Li2YSbTe3Se in Pm
functional: DFT (PBEsol)
one-third of the trace of the high-frequency dielectric tensor: 12.30
mean long-wavelength refractive index: 3.507

ScInAu2O6 in P2/m
functional: DFT (r2SCAN)
remark: doubtful
one-third of the trace of the high-frequency dielectric tensor: 6.279
mean long-wavelength refractive index: 2.506

CsNaTeBr4Cl2 in C2
functional: DFT (PBEsol)
one-third of the trace of the high-frequency dielectric tensor: 3.177
mean long-wavelength refractive index: 1.782

SrGa4S7 in C2/c
functional: r²SCAN+D4
one-third of the trace of the high-frequency dielectric tensor: 4.880
mean long-wavelength refractive index: 2.209

Ga4CO4 in I-4, +1.5% strain along [110], no Poisson relaxation
functional: r²SCAN+D3(BJ)
one-third of the trace of the high-frequency dielectric tensor: 4.104
mean long-wavelength refractive index: 2.026

Ca5As8 in C2/m
functional: DFT (r2SCAN)
remark: doubtful
one-third of the trace of the high-frequency dielectric tensor: 10.59
mean long-wavelength refractive index: 3.255

Sr2Li2SSeF2 in P4mm
functional: EV93
one-third of the trace of the high-frequency dielectric tensor: 3.732
mean long-wavelength refractive index: 1.932
double refraction (n_e − n_o): -0.111

AuInTe2 in P1, (001)-plane biaxial strain: +1.6%
functional: DFT (r2SCAN)
remark: doubtful
one-third of the trace of the high-frequency dielectric tensor: 9.663
mean long-wavelength refractive index: 3.109
observed: AuInTe2 (amorphous): refractive index 3.8 (film, at 650 nm)

gallium oxide in Pnma, in the unit cell of Sc2O3
functional: DFT (PBEsol)
remark: doubtful: the cells may differ in a second way, such as a distortion that only some of them made, so their differences needn't come from the stated change
one-third of the trace of the high-frequency dielectric tensor: 5.054
observed: unstrained Ga2O3 (C2/m): electronic permittivity 3.7 (square of refractive index)

In2TaNbO8 in P2
functional: DFT (PBEsol)
one-third of the trace of the high-frequency dielectric tensor: 5.149
mean long-wavelength refractive index: 2.269

Al4NP2As in Pmm2, -0.5% [001] uniaxial strain
functional: r²SCAN+D3(BJ)-ATM
remark: doubtful
one-third of the trace of the high-frequency dielectric tensor: 7.708
mean long-wavelength refractive index: 2.776

sodium stannate in C2/c
functional: DFT (PBEsol)
one-third of the trace of the high-frequency dielectric tensor: 3.134
mean long-wavelength refractive index: 1.770